Calculated properties

AlPd5K2As2 [I4/mmm]
functional: r2SCAN meta-GGA
E_f: -0.60 eV per atom

GaMo2Ti2C3 [P63/mmc]
functional: r2SCAN meta-GGA
density: 7.06 g/cm³
energy relative to the most stable decomposition products: -14 meV per atom
atomisation energy per atom: 6.42 eV per atom
D(EF): 0.28 per eV per atom

V2CuPbO8 [C2/m]
functional: r2SCAN+U
largest atom-resolved magnetic moment: 0.70 Bohr magnetons
magnetic polarization J: 0.00 T
energy of the lowest non-ferromagnetic order relative to the ferromagnetic state: -4 meV per magnetic atom

Hf2ZrTa2FeOs6Ir3Al5 [P1], (211) surface, no spin
functional: r2SCAN meta-GGA
remark: may be polar
surface formation energy: 3.05 J m⁻²

BiZrPa [I4/mmm]
functional: DFT (PBEsol)
total magnetic moment per atom: 0.00 μB/atom

Mg15Hf16GeN32 [P-4m2]
functional: r2SCANh
density: 8.65 g/cm³
energy relative to the most stable decomposition products: 46 meV per atom

BiRbO3 [R-3]
functional: HSE06 hybrid DFT
total magnetic moment per atom: 0.00 μB/atom

Zn2NH2F3 [Pmn21]
functional: derived from HSE06, and from the study of self-trapping (r2SCAN, with the carrier's self-interaction removed), with any spin-orbit correction
calculated bandgap with any SOC correction, minus the depth of the hole polaron level: 2.82 eV

NbTi4Sr5N10 [P4/n]
functional: r2SCAN+rVV10
density: 4.90 g/cm³
energy relative to the most stable decomposition products: 14 meV per atom
atomisation energy per atom: 5.80 eV per atom
D(EF): 0.11 per eV per atom

Mn2YB2C [I4/mmm], (101) facet
functional: r2SCAN meta-GGA
work function: 2.50 eV

pyrochlore Y2Ge2O7 [Fd-3m], (110) facet
functional: DFT (PBEsol)
surface formation energy: 1.27 J m⁻²

BeSi2CN2 [Cm], substitutional vanadium impurity at the Be site
functional: the study of a defect (r2SCAN, against HSE06's band edges)
E_form (mid-gap Fermi level, growth conditions favoring the defect): 1.91 eV